Ba₂PCl [R3̄m, no. 166] (+0.8% uniaxial strain along [11-20]) was studied in HSE06@PBE, where its theoretical electronic band gap equals 1.82 eV.

SnSi₅ [P3m1, no. 156] was studied in PBE+D2 (remark: doubtful: the gap is so narrow that the bands may be crossed or inverted), where its theoretical electronic band gap equals 0.10 eV.

Within HSE06@PBE, SnGe₆SeTe₆ [Cm, no. 8] is found to have a theoretical electronic band gap of 0.61 eV.

Within PBEsol, PdPtI₄ [Pc, no. 7] is found to have a theoretical electronic band gap of 0.67 eV.

Sr₂AgO₄ [I4/mmm, no. 139] was studied in revPBE, where its theoretical electronic band gap equals 0.00 eV.

SnGeSi₂O₈ [C2, no. 5] was studied in HSE06@PBE, where its theoretical electronic band gap equals 5.34 eV.

Within LAK, ordered HgS₀.₅Se₀.₅ [Cc, no. 9] is found to have a theoretical electronic band gap of 0.00 eV.

Within optB88-vdW, Mn₆AlGaC₂ [Fm3̄m, no. 225] (spins ferromagnetic) is found to have a theoretical electronic band gap of 0.00 eV.

Within GW (G₀W₀@PBEsol), Cu2InAlO4 [P-3m1] is found to have a theoretical electronic band gap of 1.65 eV.

Within PBE0, Pb₂HgZnS₄ [Cm, no. 8] (on the lattice of Cd2HgZnS4) is found to have a theoretical electronic band gap of 1.80 eV.

Rb2PbO3 [Cmcm] (+1.6% uniaxial strain along [100], other dimensions held) was studied in PBE+D3, where its theoretical electronic band gap equals 1.09 eV.

Experiment gives unstrained BeSe (adamantine, F-43m) a band gap of 4.3 eV (300 K). Within GW (G₀W₀@PBEsol), B3 beryllium selenide (-2% uniaxial strain along [110]) is found to have a theoretical electronic band gap of 3.44 eV.

Within r²SCAN, PbTaO₃ [Pm3̄m, no. 221] is found to have a theoretical electronic band gap of 0.00 eV.

Experiment gives GaF3 (R-3c) a band gap of 9.6 eV (rhombohedral). GaF3 [R-3c] was studied in GW (G₀W₀@PBE), where its theoretical electronic band gap equals 9.08 eV.

ScIn3N4 [Pm-3m] (-4.5% biaxial strain in the (001) plane) was studied in PBEsol, where its theoretical electronic band gap equals 0.26 eV.

BAlN₂ [P3m1, no. 156] was studied in GW (G₀W₀@LDA), where its theoretical electronic band gap equals 5.71 eV.